DFT results

DFT-PBEsol gives Hf8Rh2AgAu [I4/mmm] a density of states within about 0.4 eV of the Fermi level of 0.614 states/eV per atom.

DFT-PBEsol predicts that Au₂InSn [Pm] has a density of states within about 0.2 eV of the Fermi level of 0.336 states/eV per atom, a mean Fermi velocity of 10.21 10⁵ m/s, a shear modulus (Hill average) of 17.32 GPa, a Young's modulus (Hill average) of 48.64 GPa, a Drude plasma energy (mean over directions) of 7.401 eV and a resistivity times mean free path, ρλ (mean over directions) of 10.70 10⁻¹⁶ Ω m².